Simulation summary

compound & space group & case & functional & remark & surface energy γ [J m-2] \\
\hline
Al$_{3}$Pd$_{2}$La & P6/mmm & (10$\bar{1}$0) facet & r2SCAN & - & 1.3 \\
LaRuSn2 & Cmcm & (112) surface & r2SCAN & - & 0.9 \\
AlZr$_{4}$C$_{2}$ & Cmcm & (011) facet & r2SCAN & - & 2.0 \\
Sm(IO3)3 & P21/c & (001) surface & r2SCAN & - & 0.4 \\
A15 V$_{3}$Ge & - & (111) facet & r2SCAN & - & 2.4 \\
Cu4CdGe2S7 & Cc & (101) surface & r2SCAN & may be polar & 0.5 \\
Ni$_{12}$Er$_{2}$Ge$_{7}$ & P$\bar{6}$ & (12$\bar{3}$1) facet, NSP calculation & r2SCAN & - & 1.6 \\
Ca$_{2}$SbH & P4/nmm & (110) facet & r2SCAN & - & 0.6 \\